Formula & Symmetry & Method & Remark & Mixing enthalpy with respect to R3m InGa$_{4}$Sb$_{5}$ and R3m AlGa$_{4}$Sb$_{5}$ [meV/atom] \\
\hline
AlInGa8Sb10 & Pm & r2SCAN & doubtful: it includes the strain energy of another functional's geometry & -1.226 \\